Computed values

skutterudite IrSb3 by B3LYP → computed smallest direct band-gap energy E_g,dir 0.69 eV
Zn2MoO4(SeO3) (No. 4), r2SCAN-optimized structure by an optimally tuned hybrid with spin-orbit coupling → computed smallest direct band-gap energy E_g,dir 6.10 eV
skutterudite CeRu4P12, r2SCAN-optimized structure by HSE → computed band-gap energy 0.3 eV; vs lab value: optical gap = 0.2 eV (filled skutterudite, optical)
tetragonal scheelite BiVO4 (I41/a) by BEEF-vdW → cell parameter a 5.187 Å, c 11.858 Å; vs lab value: a = 5.147, c = 11.722 Å (tetragonal scheelite type)